Task: estimate the PBEsol at r2SCAN's lattice result for nitrogen on the oxygen site in corundum (Al$_2$O$_3$) (charge 0, C2 symmetry).
Answer: mean distance from N to 2 Al neighbours (for the defect's N) 1.884 Å